Simulation summary

Br-precovered Mo(110) (5.3 Br per nm²) with adsorbed CH3O, simulation cell of 1.12 nm² in the surface plane by rev-vdW-DF2 (remark: this method missed its lab check on clean surfaces; the layer rearranges into a higher form than its reference, and a lower one may exist) -> formation energy (against CH4(g), H2O(g) and H2(g)) -0.18 eV, change in adsorption energy from the clean surface (positive if weaker) 0.35 eV
CCO on Ru(10-11) by RPBE//rev-vdW-DF2 (remark: the same calculation in rev-vdW-DF2 missed its lab check) -> formation energy (against CH4(g), H2O(g) and H2(g)) 2.76 eV
O interstitial in low-density amorphous InGaZnO4 (5.53 g/cm³), Fermi energy at the conduction band edge, ½O2 reference, site relaxing to an O–O peroxide dimer in the 0 charge state, with Ga at 1.87 Å and Zn at 1.95 Å on one end, two Zn at 1.96 and 2.19 Å on the other by HSE06 (relaxed in HSE06) (remark: a learned potential made the glass; not checked against measurements, and a related check on crystals missed; one site in one model; includes a lasting rearrangement of the glass; the glass itself moved as HSE06 relaxed it) -> formation energy (charge 0) 1.14 eV
atomic C on CH-precovered Ir(111) (3.9 CH/nm²), simulation cell of 1.03 nm² in the surface plane by r²SCAN+rVV10//rev-vdW-DF2 (remark: the same calculation in rev-vdW-DF2 missed its lab check on clean surfaces) -> formation energy (against CH4(g) and H2(g)) 1.77 eV, change in adsorption energy from the clean surface (positive if weaker) 0.36 eV